Calculated properties

RPBE predicts that the (10-1) surface of monoclinic Li2RuO3 (lithium ruthenium oxide) [C2/m] has a RPBE adsorption energy of H of -0.50 eV, a CH3 adsorption energy (RPBE) of 0.84 eV and a RPBE ΔΔE_ads (H − CH3) of -1.34 eV.

RPBE gives the (0001) surface of hexagonal Ca2Co2I (calcium cobalt iodide) [P6_3/mmc] a RPBE adsorption energy of H of -0.30 eV, a RPBE adsorption energy of S of -1.367 eV and a RPBE adsorption energy of H relative to that of S of 1.07 eV.